AlB2P3 in P3m1, Ge substituting for P (site 4 of 6), 1 in 18 by PBEsol => density of states within about 0.4 eV of the Fermi energy 0.165 states/eV per atom